According to r²SCAN, ThRu₂SiC (space group Cmcm) has a Fermi-level density of states g(E_F) in the presence of SOC of 0.37 per eV per atom. According to r²SCAN, SrCuZn₂Al (space group Imm2) has a Cu quadrupolar coupling constant C_Q (absolute value) of 3.85 MHz, a highest Cu NQR frequency of 1.97 MHz, a principal component of the electric field gradient at the aluminum site of -0.98 ×10²¹ V/m², a η_Q(Al) of 0.87, an Al quadrupolar coupling constant C_Q (absolute value) of 3.49 MHz and a highest Al NQR frequency of 0.941 MHz. According to r2SCAN shifted to the HSE06 gap, Tl₄MnPu₃O₁₂ (space group Im3̄m) has a direct contribution to the absorption coefficient at 589 nm of 23 per μm and an ideal solar cell efficiency for a 0.5 μm thick absorber with direct absorption only of 26.0 %. At the r2SCAN+U level, CuZnPdO₄ (space group Imma) shows a 2p-projected electron count per O site in the occupied bands of 5.1 and a centroid of the occupied O 2p PDOS (E_VBM = 0) of -3.61 eV. According to r²SCAN, HfZr₃C₂Se₂ (space group P3m1) has a computed energy gap including spin-orbit interaction of 0.00 eV. At the r²SCAN level, Ba4Sr (space group I4/m) shows a minimum Ba–Sr interatomic distance of 4.35 Å. At the r²SCAN level, Hf₄Ru₅Ga (space group P4/mmm) shows an average Bader volume of Hf of 12.6 Å3, an average Bader volume of Ru of 19.8 Å3 and an average Bader volume of Ga of 12.4 Å3. At the r2SCAN+rVV10 shifted to the HSE06 gap level, Na₂LiCdBr₅ (space group Cmc2₁) shows an index of refraction along a at a wavelength of 589 nm of 1.86, a real part of the refractive index for E ∥ b at 589 nm of 1.87 and a refractive index n in the crystallographic c direction at λ = 589 nm of 1.86. According to r2SCAN+rVV10, Rb₂BrCl (space group R3̄m) has an E above hull of 7 meV atom⁻¹, an E_coh of 3.24 eV/atom and a density ρ of 3.17 g/cc. According to r²SCAN, PaMn₂Si₂C (space group P4/mmm) has a color coordinate L* of 73, an a* coordinate in CIELAB color space of 3, a CIELAB b* (+ yellow, − blue) of 2 and a chroma C* of 3. According to r²SCAN, Cu₃GaSe₄ (space group I4̄2m) has a density of electronic states at ε_F of 0.71 per eV per atom. At the r²SCAN level, NdBi₂O₄Cl (space group P4/mmm) shows a principal component of the electric field gradient at the bismuth site of -22.1 ×10²¹ V/m², a η_Q(Bi) of 0.00, a Bi quadrupolar coupling constant C_Q (absolute value) of 225 MHz, a highest Bi NQR frequency of 37.5 MHz, a principal component of the electric field gradient at the oxygen site of 7.47 ×10²¹ V/m² and a η_Q(O) of 0.92. At the r²SCAN level, Mn₃Am₂Sb₄S₁₂ (space group C2/m) shows a computed E_g of 0.0 eV. At the r²SCAN level, Li₆AuSn (space group R3̄m) shows a volume-normalised absorption cross-section of a small spherical particle in water over 400–700 nm of 32 μm²/μm³ and a volume-normalised absorption cross-section of a small spherical particle in water over 700–1350 nm of 6.8 μm²/μm³. At the HSE06 level, LiAlS₃O₆Cl₄ (space group Pnma) shows a computed smallest valence-to-conduction band separation at the same k-point of 4.09 eV and a computed energy gap including spin-orbit interaction of 4.08 eV. According to r2SCAN+rVV10, Cs2AmCl6 (space group I4/mmm) has a volume per atom of 32 Å3/atom. At the r2SCAN+rVV10 level, K₂Hg₂HfI₆ (space group C2/m) shows a Hf quadrupolar coupling constant C_Q (absolute value) of 138 MHz and a highest Hf NQR frequency of 29.6 MHz. According to r²SCAN, HfZr₆Zn₅ (space group Immm) has a density of electronic states at ε_F of 0.72 per eV per atom. At the r2SCAN+U level, SrCaNp2O8 (space group C2/m) shows a magnetic moment per atom of 0.0 Bohr magnetons per atom. According to r2SCAN with spin–orbit coupling, K₂Li₂CdF₆ (space group C2/m) has a VB spin splitting of 0.00 meV, a k-linear spin-splitting coefficient of the valence band of 0.00 eV Å, a spin-orbit-induced spin splitting in the conduction band of 0.00 meV and a linear spin-splitting coefficient of the conduction band of 0.00 eV Å. According to r2SCAN+rVV10, Sr₃LaBi₃ (space group P2₁3) has an electron effective mass of 1.80 mₑ. At the r²SCAN level, Mg2Nb2Ir3 (space group R-3m) shows a Nb quadrupolar coupling constant C_Q (absolute value) of 86.7 MHz and a highest Nb NQR frequency of 14.4 MHz. According to r²SCAN, Y₃PdAl₂ (space group P4/mmm) has a minimum Y–Pd interatomic distance of 3.04 Å and a minimum Y–Al interatomic distance of 3.12 Å. At the r2SCAN+rVV10 shifted to the HSE06 gap level, C11H8ClN5O7 (space group P-1) shows an index of refraction at 17° to the a-axis for a wavelength of 589 nm of 1.82, a refractive index at 589 nm in a direction 34° from the b axis of 2.01 and a n at 589 nm along the indicatrix axis 39° from the crystallographic c axis of 2.31.